NiWP [#189] | r2SCAN meta-GGA | first-step mass gain due to Al uptake: 2.0 %
Al$_2$ZnNi [#62] | r2SCAN meta-GGA | first-step mass gain due to Al uptake: 15.2 %
SnTi$_6$O [#176] | r2SCAN meta-GGA | first-step mass gain due to Al uptake: 6.4 %